Simulation summary

crystal, space group, method, result
AcMgOsO₆, P312, DFT-r2SCAN, Néel temperature TN 51 K; mean-field ordering temperature 81 K; Weiss constant θ 67 K; spin wave (SW) bandwidth WSW 61 meV; maximum spin wave speed c_max 5.5 km/s; min. magnon speed 2.9 km/s
Ba3Fe2InO8, P-3m1, r²SCAN+U, Néel temperature TN 90 K; mean-field ordering temperature 187 K; Weiss constant θ 59 K; spin wave (SW) bandwidth WSW 41 meV; maximum spin wave speed c_max 9.6 km/s